First-principles data

## SrMn₃O₆ (Cc)
r2SCAN+U results
average Bader volume of Sr: 17.8 Å^3
average Bader volume of Mn: 8.2 Å^3
average Bader volume of O: 13.3 Å^3

## K₃CdMn₂F₉ (P3̄m1)
r2SCAN+U results
average Bader volume of K: 19.9 Å^3
average Bader volume of Cd: 13.6 Å^3
average Bader volume of Mn: 9.5 Å^3
average Bader volume of F: 15.5 Å^3

## Ag₅Au (P4/mmm)
r2SCAN results
average Bader volume of Ag: 17.0 Å^3
average Bader volume of Au: 19.0 Å^3

## Y₃Mg₂Pd₃ (P6₃/mcm)
r2SCAN results
average Bader volume of Y: 18.8 Å^3
average Bader volume of Mg: 7.0 Å^3
average Bader volume of Pd: 34.7 Å^3

## GeS (Pmma)
r2SCAN+rVV10 results
average Bader volume of Ge: 17.9 Å^3
average Bader volume of S: 33.4 Å^3

## Ir₂MnAl (P4/mmm)
r2SCAN results
average Bader volume of Ir: 20.5 Å^3
average Bader volume of Mn: 9.1 Å^3
average Bader volume of Al: 4.4 Å^3

## TaW2Se2S4 (P3m1)
r2SCAN+rVV10 results
average Bader volume of Ta: 13.1 Å^3
average Bader volume of W: 13.2 Å^3
average Bader volume of Se: 25.5 Å^3
average Bader volume of S: 22.3 Å^3

## wurtzite CdSe
r2SCAN+rVV10 results
average Bader volume of Cd: 22.1 Å^3
average Bader volume of Se: 34.7 Å^3

## Sr₃AgGa (Cmcm)
r2SCAN+rVV10 results
average Bader volume of Sr: 26.4 Å^3
average Bader volume of Ag: 43.2 Å^3
average Bader volume of Ga: 45.8 Å^3

## K₃CePu₂S₆ (C2/m)
r2SCAN+rVV10 results
average Bader volume of K: 21.1 Å^3
average Bader volume of Ce: 20.5 Å^3
average Bader volume of Pu: 20.9 Å^3
average Bader volume of S: 33.5 Å^3

## SrYCuTe₃ (Pnma)
r2SCAN+rVV10 results
average Bader volume of Sr: 20.4 Å^3
average Bader volume of Y: 16.0 Å^3
average Bader volume of Cu: 16.2 Å^3
average Bader volume of Te: 41.3 Å^3

## TaSeS (R3m)
r2SCAN+rVV10 results
average Bader volume of Ta: 13.3 Å^3
average Bader volume of Se: 25.8 Å^3
average Bader volume of S: 23.7 Å^3

## LaIrAs₂ (R3̄m)
r2SCAN results
average Bader volume of La: 21.2 Å^3
average Bader volume of Ir: 20.6 Å^3
average Bader volume of As: 20.4 Å^3

## zircosulfate (Zr(SO₄)₂·4H₂O)
r2SCAN+rVV10 results
average Bader volume of Zr: 9.6 Å^3
average Bader volume of H: 1.5 Å^3
average Bader volume of S: 3.4 Å^3
average Bader volume of O: 14.7 Å^3

## YSnGe2 (P4/mmm)
r2SCAN results
average Bader volume of Y: 15.7 Å^3
average Bader volume of Sn: 25.0 Å^3
average Bader volume of Ge: 23.4 Å^3

## Fe₅AlSi₄ (P4/mmm)
r2SCAN results
average Bader volume of Fe: 12.1 Å^3
average Bader volume of Al: 4.6 Å^3
average Bader volume of Si: 9.7 Å^3